When the (0001) ESF in ZnS (zinc(II) sulfide) (P6₃mc) is calculated with LDA on r²SCAN geometries, the −eΔφ across the fault, going toward the cation face (φ = electrostatic potential) is -0.011 eV. We ran HSE06 on r²SCAN geometries on the coherent twin boundary on (111) in InSb (F-43m) (a rotation twin, under 3% tensile strain along the plane's normal, counting the work against that constant stress) (remark: the cell has little or no gap) and found that its −eΔφ across the fault, going toward the cation face (φ = electrostatic potential) is -0.001 eV. We ran LDA on r²SCAN geometries on the (111) intrinsic stacking fault in BAs (boron arsenide) (F4̄3m) and found that its −eΔφ across the fault, going toward the cation face (φ = electrostatic potential) is -0.061 eV. We ran HSE06 on r²SCAN geometries on the (111) intrinsic stacking fault in InP (indium(III) phosphide) (F4̄3m) and found that its −eΔφ across the fault, going toward the cation face (φ = electrostatic potential) is 0.038 eV. When the (0001) SF with the Zhdanov sequence (2,3) in SiC (silicon carbide) (P6₃mc) (6H polytype, Zhdanov numbers counted towards the Si face) is calculated with HSE06 on r²SCAN geometries, the −eΔφ across the fault, going toward the cation face (φ = electrostatic potential) is 0.045 eV. When the extrinsic stacking fault on (111) in GaP (F-43m) is calculated with PBEsol on r²SCAN geometries, the −eΔφ across the fault, going toward the cation face (φ = electrostatic potential) is -0.012 eV. When the (111) intrinsic stacking fault in AlSb (aluminum antimonide) (F4̄3m) (under 2% compressive biaxial strain in the plane) is calculated with PBEsol on r²SCAN geometries, the −eΔφ across the fault, going toward the cation face (φ = electrostatic potential) is 0.001 eV. When the growth-type intrinsic stacking fault (I1) on (0001) in GaN (gallium(III) nitride) (P6₃mc) (under 2% compressive biaxial strain in the plane) is calculated with PBEsol on r²SCAN geometries, the −eΔφ across the fault, going toward the cation face (φ = electrostatic potential) is -0.063 eV. When the I3 (T2) stacking fault on (0001) in InAs (P63mc) is calculated with HSE06 on r²SCAN geometries, the −eΔφ across the fault, going toward the cation face (φ = electrostatic potential) is -0.028 eV. When the (111) CTB in AlAs (aluminum arsenide) (F4̄3m) (a rotation twin, under 3% compressive strain along the plane's normal, counting the work against that constant stress) is calculated with HSE06 on r²SCAN geometries, the −eΔφ across the fault, going toward the cation face (φ = electrostatic potential) is 0.038 eV. We ran LDA on r²SCAN geometries on the intrinsic I2 fault on the (0001) plane in BeO (beryllia) (P6₃mc) (under 2% compressive biaxial strain in the plane) and found that its −eΔφ across the fault, going toward the cation face (φ = electrostatic potential) is -0.213 eV. When the intrinsic I2 fault on the (0001) plane in CdSe (cadmium selenide) (P6₃mc) is calculated with HSE06 on r²SCAN geometries, the −eΔφ across the fault, going toward the cation face (φ = electrostatic potential) is -0.056 eV. When the (111) CTB in ZnTe (zinc telluride) (F4̄3m) (a rotation twin, under 2% tensile biaxial strain in the plane) is calculated with LDA on r²SCAN geometries, the −eΔφ across the fault, going toward the cation face (φ = electrostatic potential) is -0.009 eV. When the T2-type planar fault (I3) lying on (0001) in BN (boron nitride) (P6₃mc) is calculated with HSE06 on r²SCAN geometries, the −eΔφ across the fault, going toward the cation face (φ = electrostatic potential) is -0.089 eV. When the extrinsic stacking fault on (0001) in AlN (P63mc) is calculated with LDA on r²SCAN geometries, the −eΔφ across the fault, going toward the cation face (φ = electrostatic potential) is -0.838 eV. We ran HSE06 on r²SCAN geometries on the (111) CTB in ZnSe (zinc(II) selenide) (F4̄3m) (a rotation twin, under 2% tensile biaxial strain in the plane) and found that its −eΔφ across the fault, going toward the cation face (φ = electrostatic potential) is 0.019 eV.